Computed values

* SbB3N4 [P-6m2]: rev-vdW-DF2 electronic density of states near the Fermi level (within about 0.2 eV) 0.304 states/eV per atom